Calculated properties

formula & system & theory & remark & result \\
\hline
reaction RhCl3* → RhCl2* + Cl* on Si-terminated MnP-type RhSi(011) (axes b < a < c) precovered with 7.6 Cl per nm² & supercell area of 1.58 nm² & harmonic transition-state theory on optB88-vdW//rev-vdW-DF2 & the same calculation in rev-vdW-DF2 missed its lab check on clean surfaces' barriers; the layer rearranges into a higher form than its reference, and a lower one may exist; an adsorbed state may be short-lived; may be too fast, as any rise to the separated fragments isn't counted & log₁₀ of the forward rate constant kf (s⁻¹) at 200 °C 10.8; log₁₀ of the forward rate constant kf (s⁻¹) at 300 °C 11.1; log₁₀ of the forward rate constant kf (s⁻¹) at 400 °C 11.4 \\
bond scission in CH3OH* to give CH3* and OH* on Ru(0001) with a pre-existing CO adlayer of density 5.9 nm⁻² & supercell area of 1.02 nm² & harmonic transition-state theory on RPBE//rev-vdW-DF2 & - & log₁₀ of the forward rate constant kf (s⁻¹) at 200 °C -6.1; log₁₀ of the forward rate constant kf (s⁻¹) at 300 °C -2.6; log₁₀ of the forward rate constant kf (s⁻¹) at 400 °C -0.2; log10 of the reverse rate constant in s⁻¹ at 300 °C, per site at unit coverages -7.1; log₁₀ of the reaction probability per gas-surface collision at 300 °C, without blocking by the layer -19.5 \\
surface decomposition of CH2CHCH* to CH2CCH* + H* on the Al termination of Ni2Al3(10-11) & - & harmonic transition-state theory on optB88-vdW//rev-vdW-DF2 & the same calculation in rev-vdW-DF2 missed its lab check on barriers & log₁₀ of the forward rate constant kf (s⁻¹) at 200 °C 1.9; log₁₀ of the forward rate constant kf (s⁻¹) at 300 °C 3.8; log₁₀ of the forward rate constant kf (s⁻¹) at 400 °C 5.2; log10 of the reverse rate constant in s⁻¹ at 300 °C, per site at unit coverages 1.4 \\
cleavage of Si3H8* into SiH3SiHSiH3* + H* on a δ-Ni2Si(100) slab (cell axes b < a < c) terminated by Ni and pre-covered by 13.4 Si per nm² & supercell area of 1.05 nm² & harmonic transition-state theory on optB88-vdW//rev-vdW-DF2 & the same calculation in rev-vdW-DF2 missed its lab check on clean surfaces' barriers & log₁₀ of the forward rate constant kf (s⁻¹) at 200 °C 6.9; log₁₀ of the forward rate constant kf (s⁻¹) at 300 °C 7.9; log₁₀ of the forward rate constant kf (s⁻¹) at 400 °C 8.5; log10 of the reactive sticking coefficient at 300 °C -2.7 \\
the reaction Co(CH2CHCH2)(CO)3* → Co(CH2CHCH)(CO)3* + H* on Si-terminated CoSi2(111) precovered with 16.1 Si per nm² & 1.49 nm² cell & harmonic transition-state theory on RPBE//rev-vdW-DF2 & the barrier may be too low, as DFT didn't follow the whole path; may be too fast, as any rise to the separated fragments isn't counted & log₁₀ of the forward rate constant kf (s⁻¹) at 200 °C 6.4; log₁₀ of the forward rate constant kf (s⁻¹) at 300 °C 7.5; log₁₀ of the forward rate constant kf (s⁻¹) at 400 °C 8.4; log10 of the reactive sticking coefficient at 300 °C -10.7 \\
reaction Rh(acac)(CO)2* + O* → Rh(acac)(CO)* + CO2* on Rh(211) precovered with 7.9 O per nm² & 1.78 nm² cell, acac: acetylacetonate & harmonic transition-state theory on rev-vdW-DF2 & this method missed its lab check on clean surfaces' barriers; the surface itself rearranges; the layer rearranges into a higher form than its reference, and a lower one may exist; the barrier may be too high, as the path starts above the reactants' lowest state; the barrier may be too low, as DFT didn't follow the whole path; DFT didn't follow the whole path; may be too fast, as any rise to the separated fragments isn't counted & log10 of the forward rate constant in s⁻¹ at 200 °C, per site at unit coverages -10.8; log10 of the forward rate constant in s⁻¹ at 300 °C, per site at unit coverages -6.7; log10 of the forward rate constant in s⁻¹ at 400 °C, per site at unit coverages -3.8 \\
the reaction OC(O)CC(O)O* → CC(O)O* + CO2* on Ir(100) & - & harmonic transition-state theory on RPBE//rev-vdW-DF2 & - & log₁₀ of the forward rate constant kf (s⁻¹) at 200 °C 2.8; log₁₀ of the forward rate constant kf (s⁻¹) at 300 °C 4.7; log₁₀ of the forward rate constant kf (s⁻¹) at 400 °C 6.1; log10 of the reverse rate constant in s⁻¹ at 300 °C, per site at unit coverages 6.3 \\
CH3OH(ads) → CH3O(ads) + H(ads) on Mo(321) at a (CH3)3CN precoverage of 3.0 nm⁻² & supercell area of 1.67 nm² & harmonic transition-state theory on RPBE//rev-vdW-DF2 & the layer has a lower arrangement that the search missed; the search may have missed a lower arrangement of the layer & log₁₀ of the forward rate constant kf (s⁻¹) at 200 °C 10.7; log₁₀ of the forward rate constant kf (s⁻¹) at 300 °C 11.2; log₁₀ of the forward rate constant kf (s⁻¹) at 400 °C 11.6; log10 of the reverse rate constant in s⁻¹ at 300 °C, per site at unit coverages -3.4 \\
HN(CH3)2* → N(CH3)2* + H* step on the (001) face of Al/Cu-terminated η2-CuAl, indexed with b < c < a & - & harmonic transition-state theory on RPBE//rev-vdW-DF2 & - & log₁₀ of the forward rate constant kf (s⁻¹) at 200 °C 3.9; log₁₀ of the forward rate constant kf (s⁻¹) at 300 °C 5.6; log₁₀ of the forward rate constant kf (s⁻¹) at 400 °C 6.7; log10 of the reverse rate constant in s⁻¹ at 300 °C, per site at unit coverages 5.5; log10 of the reactive sticking coefficient at 300 °C -6.2 \\
surface dissociation step SiH2Cl* + * → SiH2* + Cl* on Si/Ti-terminated Ti5Si3(0001) & - & harmonic transition-state theory on r²SCAN+rVV10//rev-vdW-DF2 & the same calculation in rev-vdW-DF2 missed its lab check on barriers; run without spin, with rev-vdW-DF2's change with spin added; the program warned about an electronic state; the barrier may be too low, as DFT didn't follow the whole path & log₁₀ of the forward rate constant kf (s⁻¹) at 200 °C 6.8; log₁₀ of the forward rate constant kf (s⁻¹) at 300 °C 7.8; log₁₀ of the forward rate constant kf (s⁻¹) at 400 °C 8.5; log10 of the reverse rate constant in s⁻¹ at 300 °C, per site at unit coverages -1.4 \\
SiH2CH3(ads) → SiHCH3(ads) + H(ads) on clean Si-terminated ZrSi2(021), axes c < a < b & - & harmonic transition-state theory on optB88-vdW//rev-vdW-DF2 & the same calculation in rev-vdW-DF2 missed its lab check on barriers & log₁₀ of the forward rate constant kf (s⁻¹) at 200 °C 7.8; log₁₀ of the forward rate constant kf (s⁻¹) at 300 °C 8.7; log₁₀ of the forward rate constant kf (s⁻¹) at 400 °C 9.4; log10 of the reverse rate constant in s⁻¹ at 300 °C, per site at unit coverages 7.0 \\
surface decomposition of AlCl2I* to AlClI* + Cl* on the Al termination of NiAl(100) & - & harmonic transition-state theory on rev-vdW-DF2 & this method missed its lab check on barriers & log₁₀ of the forward rate constant kf (s⁻¹) at 200 °C 10.2; log₁₀ of the forward rate constant kf (s⁻¹) at 300 °C 10.7; log₁₀ of the forward rate constant kf (s⁻¹) at 400 °C 11.0; log10 of the reverse rate constant in s⁻¹ at 300 °C, per site at unit coverages 9.8; log10 of the reactive sticking coefficient at 300 °C 0.0 \\